Simulation summary

When Si replacing Ga next to antisite Zn on the Ga sublattice in Ga1 In1 O4 Zn1 (P2/m, no. 10) (S = 1/2 center in charge state +1, symmetry close to C1, host with ordered rows of Ga and Zn) is calculated with r2SCAN on HSE06 geometries, the total gallium spin population is -0.01 electrons, the total indium spin population is -0.01 electrons, the total oxygen spin population is 0.95 electrons, the total silicon spin population is 0.00 electrons and the total zinc spin population is 0.06 electrons. When an inhibitor layer of HCOOH (bound by HCOOH + OH* → CHO2* + H2O) on methyl-terminated amorphous SiO2 with residual OH (2.8 Si-CH3 and 1.4 OH per nm²), a model of SiOCH (simulation cell cross-section 1.45 nm²) is calculated with r2SCAN+rVV10 (remark: this method missed its lab check on layers' densities and losses; one patch of a glass that a learned potential made; the slab may have a lower form), the ΔE_rxn per added molecule, 0 → 0.7 nm⁻² is 0.07 eV. When In replacing Hf in Hf1 O4 Zr1 (Cmmm, no. 65) is calculated with hybrid DFT (HSE06) (remark: a lower state may be missing; a further charge may be stable; not checked against measurements), the lowest stable charge state is -1 e. When a surface Mo atom (bonded to 10 Mo, and to O, C and Cu of the adsorbate; level with the adsorbate-free surface's top heavy atom) beside the adsorbed product of the step Cu(acac)2 → Cu(acac)* + acac* on bare Mo(110) (coverage 0.89 per nm²) is calculated with PBEsol ΔSCF on r2SCAN+rVV10 geometries (remark: its lab check passed, but had no case like this; the product may have lower forms), the binding energy of the Mo 3d5/2 photoemission line (zero at the Fermi level, calibrated using one measured line) is 227.94 eV and the Mo 3d5/2 core-level shift with respect to the substrate line is 0.05 eV. When an isolated system of one neutral titanium atom and one neutral rhenium atom (most stable electronic state found, E = 0 for the dissociated atoms) is calculated with scalar-relativistic MP2 (remark: not checked against measurements; lacks spin-orbit coupling, which matters here; less sure, as one determinant describes the pair poorly; far from CCSD(T), as second order isn't enough), the interaction energy at a separation of 1.8 Å is -5.261 eV and the interaction energy at a separation of 2 Å is -4.281 eV. When the band of the Si-N stretch of NH2 bonded to Si (mixed with the motion of the slab's own bonds; one mode per cell) at the reacting site after the step N-H* + Hf(NEtMe)4 → N-Hf(NEtMe)3* + HNEtMe on β-Si3N4(0001) with 6.0 NH2/nm² and 6.0 NH/nm² (supercell cross-section 1.5 nm²) is calculated with r2SCAN+rVV10 (remark: not checked against measurements; the product may have lower forms), the per-cell infrared absorption intensity for light polarized normal to the surface is 0.1 km/mol. We ran DFT (LDA) on polar orthorhombic (Pca21) Hf0.5Zr0.5O2 with Sc on 6.25% of the cation sites and compensating vacancies on 1.56% of the O sites ((111) film at +1% biaxial strain, one quasi-random Hf15Zr15Sc2O63 cell, single domain, axis 1 the long one and 3 along the polarization as counted from fluorite) (remark: not checked against measurements) and found that its second-order elastic constant C44 is 81 GPa, its second-order elastic constant C55 is 82 GPa and its second-order elastic constant C66 is 118 GPa. When a C atom (in C13H17Hf; bonded to 3 H and Hf) of the adsorbed product of the step O-H* + Hf(MeCp)2Me(OMe) → O-Hf(MeCp)2Me* + MeOH on hydroxylated monoclinic HfO2(-111), with 2.3 terminal OH and 2.3 bridging OH per nm² (coverage 0.76 per nm²) is calculated with r2SCAN ΔSCF on r2SCAN+rVV10 geometries (remark: its lab check passed, but had no case like this; the product may have lower forms), the C 1s binding energy (referenced to the vacuum level of the adsorbate-free surface, calibrated to one measured line) is 288.07 eV. When the initial uptake of tetrakis(dimethylamido)hafnium after the inhibitor 3-hexyne (100 Pa; a layer with a one-molecule gap in each cell wherever it stays) on bare Ru(0001) as against amorphous HfO2 with 6.7 × 10¹⁴ OH/cm² (p_precursor = 10 Pa) is calculated with transition-state theory on r2SCAN+rVV10 (no better than guessing on published processes) (remark: this method missed its lab check on sticking probabilities; first steps on ideal surfaces, not a film's selectivity; one patch of a glass that a learned potential made; this approach missed its lab check on selectivity; uptake on Ru(0001) is rough), the log10 of the uptake rate ratio of Ru(0001) to HfO2 at 150 °C is -12.0, the log10 of the uptake rate ratio of Ru(0001) to HfO2 at 250 °C is -11.8 and the log10 of the uptake rate ratio of Ru(0001) to HfO2 at 350 °C is -11.5. When Ni replacing B in B1 N1 (F-43m, no. 216) (uncharged, 3 unpaired e⁻) is calculated with DFT-PBEsol (remark: its small supercell probably lowers the symmetry; from a small supercell, whose images affect the defect strongly), the on-site force constant of Ni along the softest direction is 29.3 eV/Å², the intermediate principal value of the onsite force-constant tensor Φii of the nickel atom is 29.3 eV/Å² and the on-site force constant of Ni along the stiffest direction is 29.6 eV/Å². When the aqueous-phase hydrolysis of the Ge-O linkage by water in the Ge(OGeH3)(OH)2-OGeH3 cluster representing GeO2 (3 additional explicit water molecules, pure water, associative mechanism) is calculated with LC-ωPBE-D3(BJ)/SMD//B3LYP-D4 (remark: this method missed its lab check), the Gibbs energy of activation at 25 °C taken as the largest increase from the reactants or any preceding minimum is 67.4 kJ/mol and the lg(k/s⁻¹) per bond from Eyring theory in pure H2O at 25 °C is 1.0. We ran PBEsol ΔSCF on r2SCAN geometries on an O atom (bonded to 2 Hf at 1.96 to 1.97 Å with an angle of 132°; 0.8 Å from the defect's centre; 2.8 Å into the amorphous HfO2 from the electrode's outer plane) at an O vacancy (2.1 Å into the amorphous HfO2 from the electrode's outer plane) in a stack of TiN(001)/a-HfO2/TiN(001) stack with 5.2 extra O atoms per nm² (remark: atoms' shifts narrowly missed their lab check; one small model of the interface; the stack has a lower, rebuilt form; includes a wider rearrangement of the stack; atoms move off their sites; the oxide's binding energies are probably too high) and found that its oxygen 1s photoelectron binding energy Eb below the Fermi level, calibrated to one experimental reference line is 529.82 eV. When N replacing C next to an interstitial F atom in 4H-SiC (4H polytype, charge +1, spin 1/2, on the quasi-cubic site of C, about Cs symmetry, nucleus: F with 2 Si at 1.63 to 2.00 Å, part of the defect, 1.95 Å from the atom with the most spin) is calculated with DD-PBE0 on HSE06 geometries (remark: this charge is never the stable one), the a_iso(¹⁹F) is 489 MHz, the anisotropic ¹⁹F hyperfine constant b (A∥ = a + 2b) is 166 MHz and the Voronoi atomic spin population ρ is 0.083 electrons. We ran DFT (r2SCAN) on F migration by the interstitial mechanism in TiSi2 (Cmcm) (at the highest saddle for diffusion in three dimensions, F next to 2 Si and 2 Ti) (remark: rough, from a coarse k-mesh) and found that its trace of the relaxation volume tensor is 14.6 Å^3. We ran ωB97M-V/C-PCM//B3LYP-D4 on Si–O bond scission in SiF3-OSi(OH)F2, a molecular model of SiO2, via acidic hydrolysis with H3O⁺ in water (microsolvated by 3 extra waters, 1 mol/L etchant, associative route, not the most favorable path found) (remark: this method missed its lab check; probably too high, as the hydronium must stay beside the bond) and found that its Gibbs energy of activation at 25 °C taken as the largest increase from the reactants or any preceding minimum is 105.8 kJ/mol. We ran DFT (r2SCAN) on the bound F–vacancy pair, with the vacancy on the N site, in N1 Ta1 (P-6m2, no. 187) (6 Ta and 8 N around the fluorine atom) and found that its closest F-Ta contact is 2.30 Å, its closest F-N contact is 2.89 Å and its distance from F to the nearest ideal N lattice site (vacant) is 0.00 Å.